Computed values

Calculations on the etch step (*Si)2(*SiH)SnH + HCl(g) → (*Si)(*SiH)SnHCl + *SiH (HCl breaking the Sn-Si back bond; Sn in place of the reacting Si atom) on H-terminated Si(100)-(2×1) (one H per dimer atom) (lateral cell size: 1.18 nm²) with r2SCAN+rVV10 yield an outward surface dipole change per cell from before to after the step, with any gas-phase product removed of -0.27 e Å.

With r2SCAN+rVV10, we obtain for the etch step (*Ge)GeH3 + *Ge-H → *Ge + *Ge + GeH4(g) (GeH4 leaving, with a neighbour's H; once the site has reacted with 2 H2) on Ge(111):H (1 H per top Ge) (lateral cell size: 1.25 nm²) (remark: may include the relief of strain in an etched pit) an outward surface dipole change per cell from before to after the step, with any gas-phase product removed of -0.01 e Å.

With r2SCAN+rVV10, we obtain for the reaction O-H* + Si(OMe)4 + MeNH2 → O-Si(OMe)3* + MeOH + MeNH2 (first ligand exchange) on hydroxylated α-cristobalite SiO$_{2}$(101) (single silanols, 4.9 OH/nm²) (computational cell spanning 1.63 nm^2) a Δμ$_{z}$ per cell (z outward, surface after the step minus surface before, any gaseous product removed) of 0.59 e Å.

Calculations on the etch step (*Ge)(*Si)(*SiH)GeH + HCl(g) → (*Ge)(*SiH)GeHCl + *SiH (HCl breaking the Ge-Si back bond) on (100)-oriented Si$_{0.5}$Ge$_{0.5}$ with a 2×1 surface whose dimer atoms each carry one H (Ge with H at 1.54 Å, Si at 2.40 and 2.46 Å and Ge at 2.44 Å in the initial state, 2.40 Å bond ruptured, 1.22 nm² per cell) with r2SCAN+rVV10 (remark: one random arrangement of the alloy) yield an outward surface dipole change per cell from before to after the step, with any gas-phase product removed of -0.22 e Å.

With r2SCAN+rVV10, we obtain for the reaction N2H4 → NHNH2* + H* (dissociative adsorption) on bare ZrO$_{2}$($\bar{1}$11) in the monoclinic phase (computational cell spanning 1.33 nm^2) a Δμ (outward, per cell), adsorbed products minus pre-step surface of 0.37 e Å.

With r2SCAN+rVV10, we obtain for the reaction Al-N-H* + AlCl3 → Al-N-AlCl2* + HCl (next cycle's ligand exchange; following N-H* + AlMe3 → N-AlMe2* + CH4 and then N-AlMe2* + NH3 → N-AlMe(NH2)* + CH4 and then N-AlMe(NH2)* + NH3 → N-Al(NH2)2* + CH4; the grafted Al is bonded to one N and two NH2 of the surface) on β-Si$_{3}$N$_{4}$(0001) slab with 6.0 NH$_{2}$ and 6.0 NH surface sites per nm² (computational cell spanning 1.50 nm^2) a Δμ$_{z}$ per cell (z outward, surface after the step minus surface before, any gaseous product removed) of -1.01 e Å.

Calculations on the reaction TiCl4 → TiCl3* + Cl* (dissociative adsorption) on bare anatase TiO2(101) (1.16 nm² cell) with r2SCAN+rVV10 yield a Δμ (outward, per cell), adsorbed products minus pre-step surface of -0.39 e Å.